Computed values

* PtZn3 [P4/mmm]: r2SCAN meta-GGA energy of formation -0.3 eV per atom
* ordered MoGe0.5Sn0.5 [R-3m]: PET-OMat-S (machine-learned potential) energy of formation 0.8 eV per atom
* InAl7As5Bi3 [R3m]: DFT-LDA (remark: doubtful: it includes the strain energy of another functional's geometry) energy of formation -0.2 eV per atom
* HfZrTiSe6 [P312]: r²SCAN+D3(BJ) energy of formation -1.5 eV per atom
* Sr2NiO3 [Immm]: DFT (PBEsol) energy of formation -2.2 eV per atom
* Ge3Si2C [P3m1]: SevenNet-0 (machine-learned potential) energy of formation 0.3 eV per atom
* BaCa2Pb3S6 [C2/m]: MACE-MPA-0+D3(BJ) (machine-learned potential) energy of formation -1.4 eV per atom
* CsLiSnBr4Cl2 [C2]: r2SCAN meta-GGA energy of formation -1.5 eV per atom